Computed values

Q: What does our DFT code (PBEsol) give for HfO2: monoclinic HfO2 with 1 O and 2 Ta added, and 2 Hf removed, in charge state +1, structure 6f628b?
A: The energy from the start is -2.00 eV.

Q: What does r2SCAN+rVV10 give for BrClGd [P6$_{3}$mc]?
A: The volume is 27.9 Å³ per atom.

Task: estimate the VASP (PBEsol with hybrid band edges) result for hexagonal 4H-SiC with Al at a doping level of 10^16.5 cm⁻³ (growth conditions: 1200 °C, anion share 0.9).
Answer: log10 of the holes per cm³ 14.98, acceptor level 0.354 eV and supersaturation -1.10 eV

Q: What does VASP (PBEsol, Makov-Payne) give for fourfold Cl beside Sn and Al in Y2O3 at Δμ(O) = −4 eV?
A: The relaxation energy of the first electron is 1.17 eV, the optical depth of the first electron is 2.81 eV and the correlation energy U is -0.378 eV.

Task: estimate the the learned potential PET-MAD (on structures that it relaxed and DFT didn't) result for Cl$_{2}$Hg$_{2}$P [C2/m] (ion: Cl, by: vacancy).
Answer: migration barrier for Cl by vacancies, by a learned potential 0.02 eV

Task: estimate the r²SCAN result for C15 Al$_{2}$Sc.
Answer: density 3.05 g/cm³, energy above competing phases -52 meV/atom, cohesive energy 4.27 eV/atom and states at Fermi level 0.56 per eV per atom
Experiment gives it a density of 3.017 g/cm³ (X-ray density).

Task: estimate the GGA-PBE result for Au on Pd(100) at −2% strain, at 318 K and 0.05 ML/s.
Answer: descent barrier 0.483 eV

Q: What does r²SCAN give for rhombohedral perovskite mercury titanate [R$\bar{3}$c]?
A: The calculated band gap is 1.83 eV.

Task: estimate the r2SCAN+rVV10 result for InVO4 [Cmcm].
Answer: formation energy -2.31 eV per atom

Q: What does r²SCAN give for GeSnY (041) [Cmcm]?
A: The surface energy is 0.78 J/m².

Task: estimate the VASP (PBEsol with hybrid band edges) result for SiGe alloy (Ge content: 45%, Ga concentration: 10^15.1/cm³, growth: 700 °C in 10^−2 bar hydrogen, post-growth anneal: 675 °C).
Answer: log10 of the holes per cm³ 15.10 and log10 of the solubility per cm³ 19.79

Task: estimate the Tsu-Esaki tunnelling with the PBEsol/HSE06 barrier and PBEsol band mass result for the ZrN/1.8 nm HfO$_{2}$/0.5 nm SiO$_{2}$ gate stack (cap plane: 1 Y, O-plane vacancies: 3, contact-plane vacancies: 4).
Answer: log10 of the gate leakage -2.47 A/cm²